formula & symmetry & functional & remark & computed band gap [eV] \\
\hline
Co3Ag2Ru3 & P3m1 & DFT-PBEsol & not the ground state & 0.0 \\